Calculations on V2Nb7 (C2/m) (at 2 GPa) with HSE06 yield a volume of 17 Å³/atom.
Calculations on orthorhombic ordered AlAs<sub>0.5</sub>Sb<sub>0.5</sub> (Aem2, orthorhombic) with BEEF-vdW yield a theoretical band gap of 1.2 eV.
With rSCAN, we obtain for SnTe2 (Fd-3m) a formation energy of -0.1 eV/atom.
Calculations on cubic CrSn<sub>12</sub> (Im-3, cubic) with r2SCAN yield a bulk modulus of 48 GPa.
Calculations on hexagonal lithium nitride (P6/mmm, hexagonal) (biaxial ε<sub>∥</sub> = +2.4%, (0001) plane) with GW (G0W0@PBE) yield a theoretical band gap of 1.7 eV. As measured, unstrained Li3N (P6/mmm) has a band gap of 2.2 eV (300 K).
With r2SCAN, we obtain for orthorhombic CoPd<sub>2</sub> (Immm, orthorhombic) (biaxially strained by +2.25% in the (001) plane, cell otherwise fixed) a net magnetic moment of 0.9 μB/atom.
With SevenNet-l3i5 (machine-learned potential), we obtain for tetragonal UWN<sub>4</sub> (P4/mmm, tetragonal) (remark: doubtful: the cell is unstable against strain in DFT) a shear modulus (Hill average) of 47.78 GPa, a Young's modulus (Hill average) of 135.9 GPa, an elastic constant C11 of 422.5 GPa, an elastic constant C12 of 283.8 GPa, an elastic constant C13 of 203.6 GPa and an elastic constant C33 of 400.4 GPa.
With OFR2, we obtain for tetragonal ordered In<sub>2.5</sub>Ga<sub>0.5</sub>Te<sub>4</sub> (I-4, tetragonal) (remark: doubtful: it includes the strain energy of another functional's geometry) a formation energy of -0.3 eV/atom.
Calculations on monoclinic Cu<sub>3</sub>AgZn<sub>2</sub>Si<sub>2</sub>Te<sub>8</sub> (C2, monoclinic) with HSE06 yield a formation energy of -0.3 eV/atom.
Calculations on orthorhombic Mg<sub>2</sub>Zn<sub>5</sub>O<sub>7</sub> (Imm2, orthorhombic) (48% unlike-species pairs, Imm2 ordering) with HSE06 yield a volume of 12 Å³/atom.
Calculations on orthorhombic Ta<sub>4</sub>VPd (Amm2, orthorhombic) (+1% [100] uniaxial strain) with r2SCAN yield a longest distance from Ta to its first shell of neighbours of 3.341 Å and a mean transverse strain of -0.375 %.
Calculations on SrTlO6I (P312) with r2SCAN-L (remark: doubtful) yield a hole mass (harmonic mean over directions) of 5.513 m_e.
With r2SCAN, we obtain for Al4N2AsP (P3m1) (at 10 GPa) a lattice constant a of 3.063 Å, a lattice constant c of 13.37 Å, a density of 3.695 g/cm³, a mean distance to the nearest neighbour of 2.058 Å and a mean distance from the P site to its 10 nearest neighbours of 2.762 Å.
With HSE06, we obtain for tetragonal K<sub>2</sub>NiCl<sub>5</sub> (I4mm, tetragonal) a largest spin moment on one atom of 0.961 μB.
With r2SCAN, we obtain for Au9Zn2 (C2/m) a mean distance from the Au site to its 12 nearest neighbours of 2.889 Å.
Calculations on monoclinic CaO<sub>6</sub>Br<sub>2</sub> (C2/c, monoclinic) with AM05 yield a formation energy of -0.7 eV/atom. In the lab, CaO6Br2 (phase not stated) shows a formation enthalpy of -171.8 kcal/mol.
With HSE06, we obtain for Fe3B (I-42m) (+1.5% biaxial strain in the (001) plane) a density of states within about 0.4 eV of the Fermi level of 0.312 states/eV per atom, a spin polarisation near the Fermi level of -35.40 % and a largest spin moment on one atom of 2.928 μB.
With PBE0, we obtain for orthorhombic MgZnGa<sub>2</sub>Al<sub>2</sub>O<sub>8</sub> (Imm2, orthorhombic) (biaxial ε<sub>∥</sub> = -1.5%, (001) plane) a theoretical band gap of 6.2 eV.
With MS1, we obtain for tetragonal magnesium boron nitride (P4/mmm, tetragonal) (+1.5% [001] uniaxial strain) a theoretical band gap of 0.8 eV.
Calculations on Bi3As5Te6 (Pm) (-2% biaxial strain in the (001) plane) with r2SCAN yield a lattice constant a of 7.077 Å, a lattice constant b of 4.100 Å, a lattice constant c of 14.84 Å, a density of 6.933 g/cm³, a mean distance to the nearest neighbour of 2.762 Å and a shortest distance from Bi to its first shell of neighbours of 2.766 Å.
Calculations on monoclinic Y<sub>3</sub>Sc<sub>2</sub>SiTe<sub>5</sub> (C2/m, monoclinic) (biaxial ε<sub>∥</sub> = +1.6%, (010) plane) with r2SCAN yield a volume of 30 Å³/atom.
With WC, we obtain for orthorhombic Mo<sub>5</sub>Pd (Cmmm, orthorhombic) (remark: doubtful: it includes the strain energy of another functional's geometry) a formation energy of 0.1 eV/atom.
Calculations on orthorhombic Co<sub>3</sub>PdPt<sub>2</sub> (Amm2, orthorhombic) (in the Co<sub>3</sub>PdNi<sub>2</sub> lattice) with r2SCAN yield a net magnetic moment of 1.2 μB/atom.
With r2SCAN, we obtain for tetragonal PbNbNO<sub>2</sub> (P4/mmm, tetragonal) (remark: doubtful: the gap is so narrow that the bands may be inverted) a hole mass (harmonic mean over directions) of 0.339 m_e.
With PBEsol+D3(BJ), we obtain for monoclinic Tl<sub>2</sub>TeS<sub>4</sub> (C2/m, monoclinic) a hole mass (harmonic mean over directions) of 0.484 m_e.
Calculations on Ba3Al2In4 (C2/m) (at 3 GPa) with PBEsol yield a theoretical band gap of 0.0 eV.
With r2SCAN+D3(BJ), we obtain for triclinic C<sub>5</sub>H<sub>4</sub>N<sub>2</sub>O<sub>3</sub>S<sub>2</sub> (P-1, triclinic) a mean electron effective mass of 2.33 m_e.
Calculations on V3O4Se2 (P3m1) with rVV10 yield a density of 5.285 g/cm³, a mean distance to the nearest neighbour of 2.170 Å, a lattice constant a of 2.867 Å, a lattice constant c of 16.54 Å and a mean distance from the O site to its 3 nearest neighbours of 2.004 Å.
With PBEsol, we obtain for orthorhombic In<sub>4</sub>GaPAs<sub>4</sub> (Imm2, orthorhombic) a lowest optical phonon at the zone centre (negative if imaginary) of 44.39 cm⁻¹.
Calculations on Mg4AuCu2Al (C2/m) with PET-OMat-S (machine-learned potential) (remark: doubtful) yield a volume of 17 Å³/atom.
With PET-MAD-S 1.6 (machine-learned potential), we obtain for rhombohedral CsCuF<sub>6</sub> (R-3, rhombohedral) a volume of 17 Å³/atom.
With HSE06, we obtain for monoclinic Cu<sub>2</sub>HgSiSTe<sub>3</sub> (Cm, monoclinic) a volume of 26 Å³/atom.